First-principles data

We ran DFT (r2SCAN) on a (001)-oriented surface of rubidium scandium aluminum germanide (Rb2ScAlGe2) (space group P-4m2) and found that its ionization potential (IP) is 1.51 eV.